With DFT-r2SCAN, we obtain for an O atom (bonded to 3 Ga at 1.84 to 1.97 Å) in am-Ga₂O₃ (defect-free quenched configuration #3) (remark: such values missed their lab check; a learned potential made the glass) a ¹⁷O quadrupolar coupling constant C_Q of 5.58 MHz and an electric field gradient asymmetry parameter of 0.53.

With rev-vdW-DF2, we obtain for the dissociation of adsorbed CNH into adsorbed CN and H on the Hf/N-terminated HfN(100) surface a breaking N-H bond distance at the TS of 1.35 angstrom, a magnitude of the TS imaginary frequency with the slab atoms held fixed of 1009 cm⁻¹, a q_ads(TS), net Bader charge of -1.00 e and a zero-point vibrational energy correction to the forward reaction barrier of -0.18 eV.

Calculations on the elementary step CH₂CNH* → CH₂CN* + H* on the Si-terminated (011) surface of IrSi (axes b < a < c) with harmonic transition-state theory on RPBE//rev-vdW-DF2 yield a log10 of the forward rate constant in s⁻¹ at 200 °C of -3.2, a log10 of the forward rate constant in s⁻¹ at 300 °C of -0.3, a log10 of the forward rate constant in s⁻¹ at 400 °C of 1.7, a log10 k_b (s⁻¹ per site, unit coverages) at 300 °C of -0.2 and a common logarithm of the reaction probability per molecule striking the surface from the gas at 300 °C of -5.6.

With DFT-PBEsol, we obtain for rocksalt-structured CaO (stress-free, space group Fm-3m, pseudocubic axes a ≤ b ≤ c) (remark: the same calculation in r2SCAN+rVV10 missed its lab check) a soft-mode frequency (E ∥ a) of 273 cm⁻¹, a soft-mode frequency along the b axis of 273 cm⁻¹, a frequency of the soft mode polarized along c of 273 cm⁻¹, a fractional soft-mode contribution to ε_ion along a of 1, a relative weight of the soft mode in the phonon part of the permittivity (E ∥ b) of 1 and a relative contribution of the soft mode to the lattice dielectric constant along c of 1.

With DFT-HSE06, we obtain for an O vacancy with added Cl near the interface of amorphous HfO2 on amorphous In2O3 (2.0 Å into the amorphous HfO2 from interface 1) (remark: one site in one model) a total spin magnetic moment (q = +3) of 0.00 Bohr magnetons, a length of the shortest bond formed by the Cl atom, with Hf, charge state +3 of 2.525 angstrom and an IAO atomic charge of Cl for the defect in charge state +3 of -0.18 e.

With DFT-r2SCAN, we obtain for a self-supporting film (orientation (111), thickness 0.81 nm) of RhSi (rhodium silicide) (P2₁3, No. 198) (asymmetric slab of 12 atomic layers, Rh-terminated top surface cut 0.81 Å above the next Si layer) a separation of atomic planes 1 and 2 from the top after relaxation of 0.633 angstrom, a separation of atomic planes 2 and 3 from the top after relaxation of 0.810 angstrom and a separation of atomic planes 3 and 4 from the top after relaxation of 0.892 angstrom.

Calculations on a self-supporting film (orientation (111), thickness 1.8 nm) of RhAl (rhodium aluminide) (Pm-3m, No. 221) (21 atomic layers thick, Al-terminated top and bottom, current in the [1-21] direction at 300 K) with PBEsol on rescaled r2SCAN geometries (remark: not checked against measurements) yield a conductance per unit width in the ballistic limit (Fermi energy shifted by -0.2 eV) of 10.0 G₀/nm, a conductance per unit width in the ballistic limit (Fermi energy shifted by -0.1 eV) of 10.5 G₀/nm, a conductance per unit width in the ballistic limit (Fermi energy shifted by +0.1 eV) of 10.4 G₀/nm and a conductance per unit width in the ballistic limit (Fermi energy shifted by +0.2 eV) of 9.21 G₀/nm.

With ωB97M-V//ωB97X-D3(BJ), we obtain for the F-loss channel forming HfF₂(NH₂)⁻ in DEA to gaseous HfF₃(NH₂) (remark: not checked against measurements) a thermochemical threshold at 0 K of 6.14 eV.

With transition-state theory on r2SCAN+rVV10 (no better than guessing on published processes), we obtain for the initial uptake of (2,4-dimethylpentadienyl)(ethylcyclopentadienyl)ruthenium after the inhibitor acetic acid (100 Pa; a layer with a one-molecule gap in each cell wherever it stays) on bare ruthenium(0001) versus amorphous SiO₂, OH coverage 4.1 nm⁻² (precursor partial pressure 10 Pa) (remark: this method missed its lab check on sticking probabilities; first steps on ideal surfaces, not a film's selectivity; one patch of a glass that a learned potential made; the slab has a lower form; this approach missed its lab check on selectivity; uptake on Ru(0001) is rough; uptake on SiO2 may be too low) a log10 of the ratio of the uptake rate on Ru(0001) to that on SiO₂ at 150 °C of -3.0 and a log10 of the ratio of the uptake rate on Ru(0001) to that on SiO₂ at 250 °C of -2.4.

Calculations on the initial uptake of tetrakis(tert-butoxo)hafnium after the inhibitor trimethoxy(propyl)silane (100 Pa; a full layer wherever it stays) on bare ruthenium(0001) versus amorphous HfO₂, OH coverage 6.7 nm⁻² (precursor partial pressure 10 Pa) with transition-state theory on optB88-vdW//r2SCAN+rVV10 (no better than guessing on published processes) (remark: r2SCAN+rVV10 missed its lab check on sticking probabilities; first steps on ideal surfaces, not a film's selectivity; one patch of a glass that a learned potential made; this approach missed its lab check on selectivity; uptake on Ru(0001) may be too high) yield a log10 of the ratio of the uptake rate on Ru(0001) to that on HfO₂ at 150 °C of 25.4.

Calculations on the gas-phase dissociative ionization e⁻ + ZnH(iPr) → ZnH⁺ + iPr + 2 e⁻ with B2GP-PLYP-D3(BJ)//ωB97X-D3(BJ) (remark: not checked against measurements) yield a thermochemical threshold at 0 K of 10.49 eV.

Calculations on adsorbed CH₃C(CH₃)O on Mo(110) with detailed balance with unit sticking on RPBE//rev-vdW-DF2 (remark: the same calculation in rev-vdW-DF2 missed its lab check on binding energies) yield a log10 k_des(200 °C) in s⁻¹ of 11.2, a log10 k_des(300 °C) in s⁻¹ of 12.4 and a log10 k_des(400 °C) in s⁻¹ of 13.2.